First-principles data

With HSEsol, we obtain for the monoclinic CaMnF₆(100) surface in C2/m, #12 (7.8 Å thin film) an ionisation energy of 10.79 eV.
Calculations on the (010) surface of Mg2Si in Pnma (8.3 Å film) with vdW-DF2 (remark: doubtful: it includes the strain energy of another functional's geometry) yield a surface energy of 0.67 J/m².
With DSH, we obtain for a neutral Be interstitial (Beᵢ) in tetragonal BeAgVO₄ in I4̄, #82 (simulation box of 35 atoms) a calculated E_LUMO − E_HOMO of 4.434 eV, a total spin magnetic moment of the cell of 2 Bohr magnetons and a largest atomic spin magnetic moment of 0.820 Bohr magnetons.
Calculations on F substituting for O in corundum-type Ti2O3 in R-3c (16.7% F) with HISS yield a near-Fermi-level density of states (DOS, window half-width ≈ 0.4 eV) of 0.205 states/eV per atom.